With HSE06, we obtain for the (110) face of Pd2HfSr (No. 123) (9.6-Å-thick slab) a density of states within about 0.2 eV of the Fermi level of 0.485 states/eV per atom. With r²SCAN, we obtain for the (11-20) surface of CaYPt4In2 (P-6m2) (9.1 Å film) a density of states within about 0.2 eV of the Fermi level of 0.431 states/eV per atom. Calculations on the (11-20) face of AlZnBa2 (No. 160) (8.9-Å-thick slab) with r2SCAN+SOC yield a density of states within about 0.2 eV of the Fermi level of 1.086 states/eV per atom. Calculations on the (010) face of C54 titanium digermanide (10.7-Å-thick slab) with r²SCAN yield a density of states within about 0.2 eV of the Fermi level of 0.462 states/eV per atom. Calculations on the (110) face of MgCa4 (No. 114) (5.0-Å-thick slab) with vdW-DF2 (remark: doubtful) yield a density of states within about 0.2 eV of the Fermi level of 1.207 states/eV per atom. With PBEsol, we obtain for the (11-20) face of GaZnZr4C2 (No. 187) (8.2-Å-thick slab) a density of states within about 0.2 eV of the Fermi level of 0.643 states/eV per atom. With HSE06, we obtain for the (11-20) surface of Sc2SnN (R-3m) (9.8 Å film) a density of states within about 0.2 eV of the Fermi level of 0.379 states/eV per atom. With PBEsol, we obtain for the (11-20) face of V2Ti2C3N (No. 166) (5.9-Å-thick slab) a density of states within about 0.2 eV of the Fermi level of 0.495 states/eV per atom. Calculations on the (311) face of L12 FeNi3 (No. 221) (4.2-Å-thick slab) with PBEsol+SOC yield a density of states within about 0.2 eV of the Fermi level of 1.079 states/eV per atom, a largest spin moment on one atom of 2.990 μB and a largest orbital moment on one atom, in size of 0.083 μB. With PBEsol, we obtain for the (100) face of Mo4V (No. 12) (12.6-Å-thick slab) a density of states within about 0.2 eV of the Fermi level of 0.721 states/eV per atom. With r2SCAN+rVV10, we obtain for Zr2Ni2In (Cmmm) a density of states within about 0.2 eV of the Fermi level of 0.631 states/eV per atom. Calculations on the (110) surface of TaRuCoZn (F-43m) (8.5 Å film) with BLYP yield a density of states within about 0.2 eV of the Fermi level of 0.633 states/eV per atom. With PBEsol, we obtain for a (10-10) film of CaLa2Te3 (about 12 Å thick ({211} on the underlying cubic axes)) a density of states within about 0.2 eV of the Fermi level of 0.834 states/eV per atom. Calculations on the (110) face of ZnNi2Mo (No. 123) (11.1-Å-thick slab) with r²SCAN yield a density of states within about 0.2 eV of the Fermi level of 0.687 states/eV per atom. With PBEsol, we obtain for the (101) face of CuThPO (No. 129) (10.5-Å-thick slab) a density of states within about 0.2 eV of the Fermi level of 0.105 states/eV per atom. Calculations on the (100) face of FeZr3 (No. 63) (4.9-Å-thick slab) with PBEsol yield a density of states within about 0.2 eV of the Fermi level of 1.175 states/eV per atom, a spin polarisation near the Fermi level of -23.05 % and a largest spin moment on one atom of 1.579 μB. Calculations on ZnCoRhTa (No. 216) with BLYP yield a density of states within about 0.2 eV of the Fermi level of 0.712 states/eV per atom, a mean Fermi velocity of 2.609 10⁵ m/s, a spin polarisation near the Fermi level of 24.30 % and a largest spin moment on one atom of 0.562 μB. With HSEsol, we obtain for the (110) surface of ThSe (Pm-3m) (15.3 Å film) a density of states within about 0.2 eV of the Fermi level of 0.690 states/eV per atom. Calculations on the (110) face of Ti3SiO (No. 63) (6.0-Å-thick slab) with r²SCAN yield a density of states within about 0.2 eV of the Fermi level of 0.848 states/eV per atom. Calculations on the (001) face of Zr2Hf (No. 63) (10.1-Å-thick slab) with PBEsol yield a density of states within about 0.2 eV of the Fermi level of 1.423 states/eV per atom. Calculations on the (100) face of Co2RhNb2 (No. 127) (6.7-Å-thick slab) with HSE06 (remark: doubtful) yield a density of states within about 0.2 eV of the Fermi level of 0.663 states/eV per atom. With r²SCAN, we obtain for BaPd2Ge (R-3m) a density of states within about 0.2 eV of the Fermi level of 0.572 states/eV per atom and a mean Fermi velocity of 5.890 10⁵ m/s. Calculations on the (110) face of NiPt2CoFe4 (No. 99) (5.7-Å-thick slab) with HSE06 yield a density of states within about 0.2 eV of the Fermi level of 0.339 states/eV per atom and a largest spin moment on one atom of 3.554 μB. With vdW-DF-cx, we obtain for the (10-10) face of rhenium trioxide (No. 191) (6.2-Å-thick slab) a density of states within about 0.2 eV of the Fermi level of 0.325 states/eV per atom. Calculations on a (010) surface slab of In3Rh2Ir (approximately 13 Å thick, {110} in cubic notation) with SG4 yield a density of states within about 0.2 eV of the Fermi level of 0.533 states/eV per atom. Calculations on Pt5PdCu4 (P4/mmm) with r2SCAN+SOC (remark: doubtful) yield a density of states within about 0.2 eV of the Fermi level of 0.987 states/eV per atom. Calculations on Pt3TeSe5 (No. 146) with r2SCAN+rVV10 yield a density of states within about 0.2 eV of the Fermi level of 0.212 states/eV per atom. With PBEsol, we obtain for the (11-20) face of Zr2O (No. 164) (4.9-Å-thick slab) a density of states within about 0.2 eV of the Fermi level of 0.808 states/eV per atom. With r²SCAN, we obtain for a (11-20) surface slab of Al4Ni2RhIr (~8 Å thick ({110} of the parent cubic lattice), outermost Al replaced by Ag) a density of states within about 0.2 eV of the Fermi level of 0.608 states/eV per atom. With LDA, we obtain for SnZnRhIr (No. 216) a density of states within about 0.2 eV of the Fermi level of 0.559 states/eV per atom and a mean Fermi velocity of 3.971 10⁵ m/s. With PBEsol, we obtain for the (100) face of Pd7Cr3 (No. 12) (13.5-Å-thick slab) (remark: not the ground state) a density of states within about 0.2 eV of the Fermi level of 1.285 states/eV per atom, a spin polarisation near the Fermi level of 57.96 % and a largest spin moment on one atom of 3.305 μB. With LDA, we obtain for the (010) surface of AgIn5 (Cmmm) (6.5 Å film) a density of states within about 0.2 eV of the Fermi level of 0.620 states/eV per atom.